Within rVV10, S-site Cl (next to 3 Mo) in NbMo3S4Se4 (Pmm2, No. 25) (substituted fraction x = 1/16) is found to have a density of states within about 0.4 eV of the Fermi level of 0.303 states/eV per atom. The (100) facet of CdSn4Te5 (I4/m, No. 87) (film thickness 14.8 Å) was studied in r2SCAN meta-GGA, where its density of states within about 0.2 eV of the Fermi level equals 0.079 states/eV per atom. GeSiC (P1, No. 1) was studied in HISS (remark: doubtful), where its density of states within about 0.4 eV of the Fermi level equals 0.073 states/eV per atom. Vanadium-site Bi (site 2 of 3) in V3SnO8 (P2, No. 3) (substituted fraction x = 1/6) was studied in MS0 (remark: doubtful: it includes the strain energy of another functional's geometry), where its substitution energy equals 5.07 eV. Within PET-OMat-S (machine-learned potential), Au-site Pt in A15 Ta3Au (substituted fraction x = 1/8) is found to have a substitution energy of -1.53 eV. Within r2SCAN meta-GGA, PdAg5 (Cmmm, No. 65) is found to have a lattice constant a of 4.095 Å, a lattice constant b of 12.16 Å, a lattice constant c of 4.054 Å, a density of 10.63 g/cm³, a mean distance to the nearest neighbour of 2.852 Å and a shortest distance between two atoms of 2.849 Å. The (100) facet of RuB (Immm, No. 71) (film thickness 7.2 Å) was studied in HSE06 hybrid DFT (remark: doubtful: it includes the strain energy of another functional's geometry), where its surface energy equals 2.83 J/m². Within HSE06 hybrid DFT, neutral interstitial H in Zr5Ge4 (P6_3/mcm, No. 193) (36-atom supercell) is found to have a density of states within about 0.4 eV of the Fermi level of 0.350 states/eV per atom. Zr substituting for Hf in Hf2Co6B (P4/mmm) (1 in 8) was studied in DFT (PBEsol), where its substitution energy equals 0.16 eV. The (010) facet of Pd2B (Pnnm, No. 58) (film thickness 7.6 Å) was studied in r2SCAN+SOC (remark: doubtful), where its density of states within about 0.2 eV of the Fermi level equals 0.295 states/eV per atom. The (100) facet of Sr2HfS4 (Pbam, No. 55) (film thickness 10.9 Å) was studied in HSE12s+SOC (remark: doubtful: it includes the strain energy of another functional's geometry), where its surface energy equals 0.87 J/m². BaPtIn2 (Cmcm) was studied in PET-OMat-S (machine-learned potential), where its formation energy equals -0.64 eV per atom.